Calculated properties

The reaction Si-H + H2 → Si-H + H2 of one molecule with one Si-H bond in hydrogenated amorphous silicon carbonitride (SiCN:H) with 39% H (modelled as Si36N22C28H54) (at one 1.5 Å bond picked as typical, with the attacked Si bonded to 1 H, 1 N and 2 C, and the leaving H to 1 Si) was studied in r²SCAN+rVV10 (remark: the glass is a bond-switching model; other bonds change too), where its zero-point vibrational energy (ZPVE) correction to the saddle-point energy relative to the free molecule and the gas-free glass equals 0.08 eV.